Formula & Space group & Method & Result & experiment \\
\hline
Hf$_3$Ti$_3$C$_2$N$_3$ & No. 8 & DFT (r2SCAN) & density 9.47 g/cm³; energy above competing phases 39 meV/atom; cohesive energy 7.20 eV/atom; states at Fermi level 0.30 per eV per atom & - \\
Tl$_2$TaV$_5$O$_{16}$ & No. 6 & DFT (r2SCAN) & density 5.35 g/cm³; energy above competing phases 36 meV/atom; cohesive energy 5.78 eV/atom & - \\
RhTe2 & C2/m & r²SCAN+rVV10 & density 8.36 g/cm³; energy above competing phases -44 meV/atom; cohesive energy 4.09 eV/atom; states at Fermi level 0.19 per eV per atom & RhTe2 (pyrite, Pa-3): density = 8.89 g/cm³ (polycrystal, X-ray density from lattice parameter) \\
NiPtPb$_3$ & No. 62 & DFT (r2SCAN) & density 12.75 g/cm³; cohesive energy 3.82 eV/atom; states at Fermi level 0.45 per eV per atom & - \\